[r²SCAN+rVV10] amorphous Al2O3 with 7.2 OH per nm², inhibitor layer of hexafluoroacetylacetone (enol) (bound by Hhfac + OH* → C5HO2F6* + H2O), 1.11 nm² cell, 0.9 molecules per nm² (remark: one patch of a glass that a learned potential made; the slab has a lower form): mean length of the O-Al bonds to the surface = 1.80 Å, mean Bader charge of a molecule's largest adsorbed fragment = -0.92 e, change in the cell's dipole moment from the uninhibited surface (positive if its positive end points outward) = -0.07 e Å